Calculated properties

CuAu-I Ga0.5Al0.5As, Re_Al defect, alloy with ordered site occupancies; DD-RSH-CAM; zero-phonon line energy E_ZPL for capture of an electron by the defect with charge +1: 1.44 eV; lattice reorganization energy λ (e⁻ capture, initial q = +1): 0.08 eV; luminescence peak if a centre of charge +1 captures an electron radiatively: 1.36 eV; FWHM at 300 K of the luminescence from electron capture by a centre of charge +1: 0.15 eV
a-C:H (36 at.% H, C96H54), reaction C=C + NH3 → C(NH2)-CH of one molecule with one C=C bond, 1.32 Å C=C, a typical choice, attacked end bonded to 3 C, other end bonded to 3 C lying at 116° and 126° to the bond; r2SCAN+rVV10 (remark: the glass is a bond-switching model); ZPE(pre-reaction complex) − ZPE(free molecule) − ZPE(empty glass): 0.06 eV; ZPE correction to the barrier measured from the separated reactants (free gas and empty glass): -0.02 eV; ZPE-corrected minus uncorrected reaction energy (both measured from the free gas and the empty glass): 0.20 eV
tetragonal ZrO2:Se (P42/nmc), 3.12% anion-site substitution, Zr32O62Se2 supercell, zero stress; r2SCAN+rVV10 (remark: this method missed its lab check; the tetragonal cell is distorted, and is tetragonal only on average); total energy difference with respect to the polar Pca2_1 polymorph: 25.5 meV per formula unit
N vacancy with added H near the interface of Si3N4 on the polar faces of Al0.25Ga0.75N, 1.2 Å into the a-Si3N4 layer from interface 1 with the (0001) metal face of Al0.25Ga0.75N; HISS (remark: one site in one model; not checked against measurements); hydrogen binding energy (positive when bound, relative to the free atom) for a charge-conserving reaction at q = +1: 2.21 eV; hydrogen binding energy (positive when bound, relative to the free atom) for a charge-conserving reaction at q = 0: 3.07 eV; E_bind(H) (isolated-atom reference, exothermic positive, EF = E_CBM of Al0.25Ga0.75N): 2.10 eV
ordered AlSb0.75As0.25 in P-43m, Cl_Sb defect, alloy with ordered site occupancies; G₀W₀@r2SCAN + r2SCAN+rVV10 relaxation energies (remark: spin-orbit coupling matters here, and is left out; not converged with the cell's size; not checked against measurements); transition level (+2/0) above Ev: 0.74 eV
wurtzite GaN in P63mc, Al on Ga's site next to Ca on Ga's site, charge +1, spin 1, about C1 symmetry, nucleus: Al with 4 N at 1.85 to 1.91 Å, part of the defect, 4.0 Å from the atom with the most spin; DD-PBE0 on HSE06 geometries; quadrupole coupling constant CQ(²⁷Al): 3.23 MHz; local spin population from Voronoi analysis: -0.001 electrons
ordered Mg0.5Zn0.5Se in P-4m2, Mn_Mg defect, alloy with ordered site occupancies; r2SCAN+rVV10; no. of unpaired e⁻ (charge +1): 4; no. of unpaired e⁻ (charge 0): 5; m_loc(Mn), q = +1, PAW-sphere projection: 4.08 μ_B; m_loc(Mn), q = 0, PAW-sphere projection: 4.39 μ_B
amorphous InGaZnO4, Zn atom (neighbours O at 1.96, 2.00 and 2.03 Å; H at 1.57 Å; nearest metal Zn at 2.72 Å; 1.57 Å from the defect) at an O vacancy with one H 2.3 Å away (charge +1; as H on metal; the missing O was bonded to 1 In, 1 Ga and 2 Zn; the metals nearest to the vacant site are Ga at 2.0 Å, Zn at 2.2 Å, Zn at 2.4 Å, In at 3.0 Å and Ga at 3.1 Å); r2SCAN meta-GGA (remark: such values missed their lab check; a learned potential made the glass); nuclear quadrupole coupling constant C_Q of ⁶⁷Zn: -18.3 MHz; asymmetry parameter η of the electric field gradient tensor: 0.74
initially clean TiO2-ended tetragonal SrTiO3(001) slab in which 7.4 O nm⁻² have each been replaced by 2 F, removal of one surface atom as TiF4(g), surface area of 1.21 nm² per cell; rev-vdW-DF2//r2SCAN+rVV10 (remark: not checked against measurements; a rebuilt layer, which a real surface needn't reach; an upper bound; the slab may be too thin); ΔE_rem (minimum over sites found, any ligands supplied by the surface): 4.66 eV
the reactant complex of the gas-phase abstraction Rh(EtCp)(chd) + CH3 → Rh(cyclo[C(CHCH3)CHCHCHCH])(chd) + CH4, doublet; chd: 1,3-cyclohexadiene; ωB97X-D3(BJ); d(C–H) for the bond broken by the reaction: 1.10 Å; Mayer bond order for the carbon–hydrogen bond that undergoes cleavage in the reaction: 0.93; C-H internuclear distance for the bond formed in going from reactants to products: 2.91 Å; C–H Mayer BO (bond made in the reaction): 0.00
alpha-alumina in R-3c, Ge_Al defect, total magnetization (μB): 0 for q = -1, 1 for q = -2; r2SCAN meta-GGA (remark: one charge is never the lowest (negative U); this method missed its lab check); double acceptor level (−1/−2) above Ev: 6.96 eV; double acceptor level (−1/−2) below Ec: 0.20 eV
interstitial F at the coincidence interface of NiAl(110) with two sheets of graphene, one solute atom per 1.04 nm², matched at 9:20 surface cells, rotated by 30°, graphene strained by 0.8% and -1.2%; RPBE+D4 (remark: the same calculation in r2SCAN missed its lab check; an idealized interface, with no sites tried inside the graphene); Rice-Wang change in cleavage work per impurity atom (negative when embrittling), impurity left on the NiAl side of the cleaved interface: -0.42 eV
clean (111)-oriented platinum surface, recoil ejection of Pt from the surface, surface-normal outward recoil of the topmost Pt (9 Pt-Pt bonds to the surface), lateral cell 0.80 nm², 0 K; PBEsol on r2SCAN geometries (remark: the same calculation in r2SCAN missed its lab check on differences between elements' cohesive energies); vertical dissociation energy for removing a neutral platinum atom at fixed geometry: 7.94 eV
amorphous In-Ga oxide (In:Ga = 1:5), O atom (bonded to 4 Ga; 2.67 Å from the defect) at interstitial H (charge +1; as a hydroxyl; nearest metals Ga at 2.3 Å, Ga at 2.6 Å, Ga at 2.8 Å, Ga at 2.8 Å and Ga at 2.8 Å); r2SCAN meta-GGA (remark: such values missed their lab check; a learned potential made the glass); ¹⁷O quadrupole coupling constant (C_Q): 2.23 MHz; asymmetry parameter η of the electric field gradient tensor: 0.73
monoclinic (P21/c) Hf0.5Zr0.5O2 with La on 6.25% of cation sites and H on 3.12% of anion sites, fully relaxed Hf15Zr15La2O62H2 supercell, one special quasi-random structure; HSE06 hybrid DFT (remark: not checked against measurements); shortest lattice parameter of the pseudocubic cell: 5.168 Å; intermediate-length cell edge in the pseudocubic setting: 5.216 Å; largest pseudocubic lattice parameter: 5.331 Å
diamond-cubic Ge in Fd-3m, Pd on Ge's site, at the measured lattice, charge -2, atom: Ge with 1 Pd at 2.37 Å and 3 Ge at 2.42 to 2.49 Å, 2.4 Å from the defect; r2SCAN meta-GGA (remark: the ground state's spin is unsure); ground-state partial charge on germanium from Bader analysis: 0.20 e; Ge Bader charge variation ΔQ with respect to the perfect lattice: 0.20 e
2H-MoTe2 in P63/mmc, interstitial Ni; r2SCAN+rVV10; shortest Ni–Te bond length, q = +1: 2.40 Å
0.25 ML O(hcp)/Ru(0001)-(2×2), W atom (bonded to 5 Cl, and to O of the surface) of intact adsorbed WCl5, at a coverage of 0.99/nm²; r2SCAN on r2SCAN+rVV10 geometries; Bader effective charge of tungsten in the ground state: 2.03 e; QTAIM charge of W in the presence of the core hole, including the hole's charge: 1.66 e; W atomic spin moment (ground state): 0.88 μ_B; W local spin moment in the core-ionized state: 1.43 μ_B; increase in the adsorbate's Bader electron population with the core hole (an overestimate of the charge transfer): 1.14
elementary step *Al(Me-amd)Cl2 → *Al(Me-amd)Cl + *Cl on RuAl(110) (Al/Ru-terminated), Me-amd: N,N'-dimethylacetamidinate; RPBE//rev-vdW-DF2 (remark: this method puts whole depositions too far uphill); reaction energy with each species adsorbed separately: -0.24 eV
4H-SiC in P63mc, Cl on C's site next to vanadium (V, which isn't a vacancy) on Si's site, 4H polytype, charge +3, spin 1/2, on the quasi-cubic site of C and the quasi-cubic site of Si, about Cs symmetry, nucleus: C with 4 Si at 1.85 to 1.89 Å, 3.96 Å from the atom with the most spin, mean of 2 alike; PBEsol on HSE06 geometries; carbon-13 contact hyperfine coupling: 10.9 MHz; ¹³C anisotropic hyperfine parameter b (A∥ = a + 2b): 1.28 MHz; local spin population from Voronoi analysis: 0.012 electrons
the third transition state in the aqueous cleavage of the Ge-Si bond of GeH(OH)2-SiH3 (a cluster model of SiGe) by F⁻ with NH4⁺, 3 further explicit waters, etchant at 1 mol/L, its parts already together, associative path; at this point: H transfer; B3LYP-D4/C-PCM; germanium–silicon separation along the bond to the leaving group: 4.228 Å; imaginary frequency magnitude: 977 cm⁻¹
P out-diffusion at the Si-terminated hex-MoSi2(10-11) surface, 1.4 at./nm² of P, subsurface-to-surface migration between the most stable sites, starting depth up to 2.15 Å; RPBE on rescaled rev-vdW-DF2 geometries (remark: not checked against measurements; a host atom moved far off its site; metastable, as a structure with a displaced host atom lies over 1 eV lower; the saddle leads to a state with a displaced host atom); overall energy barrier without zero-point correction: 0.69 eV
2H-aluminum nitride, (Si_Al–V_Al) defect complex, charge -1, spin 1/2, about C1 symmetry, nucleus: Si with 4 N at 1.68 to 1.81 Å, part of the defect, 5.02 Å from the atom with the most spin; PBEsol on HSE06 geometries (remark: the isotropic part lacks core polarization); ²⁹Si Fermi contact term: -0.49 MHz; anisotropic HF interaction constant b for ²⁹Si (defined by A∥ = a + 2b): -0.16 MHz
bare (110)-oriented tungsten surface, ordered monolayer of the carboxylic acid C12H22O2 (R-COOH → RCOO* + ½ H2, R = undec-10-enyl), Γ = 4.72 molecules nm⁻², 1/cell; r2SCAN+rVV10 on rev-vdW-DF2 geometries (remark: this kind of calculation missed its lab check; such changes were mostly too negative; a carboxylate has bent over, and binds through its carbon too); change in work function after coating (Δφ): -0.92 eV